First-principles data

a-InGaZnO4 obtained at a quenching rate of 270 K ps⁻¹, Zn atom (bonded to 4 O; 3.07 Å from the defect) at interstitial H (charge +1; as a hydroxyl; nearest metals Zn at 2.3 Å, In at 2.5 Å, Zn at 2.8 Å, In at 2.9 Å and Zn at 3.1 Å) / r2SCAN (remark: not checked against measurements; a learned potential made the glass; without the cell's charged background, about 0.2 eV higher per unit of positive charge; with the core hole its sign may differ) / initial-state Zn 1s core-level binding energy shift relative to the Zn average in the defect-free film: 0.18 eV / defect-induced initial-state shift in the Zn 1s binding energy of the same atom: 0.15 eV